| compound | case | theory | remark | ΔG‡(25 °C, largest rise from reactants or any earlier minimum) [kJ mol⁻¹] | log10 of the reaction rate per bond in 1/s from the Eyring equation at 25 °C with the preassociated etchant complex at 1 M |
|---|---|---|---|---|---|
| splitting of the Si–Si linkage in Si(OH)3-SiH3 (a molecular model of silicon) by the combined action of two HF in water | 3 further explicit waters, etchant at 1 mol/L, its parts already together, associative path | DLPNO-CCSD(T)/CBS//B3LYP-D4 plus ωB97M-V/SMD solvation | this method missed its lab check | 88.3 | -2.7 |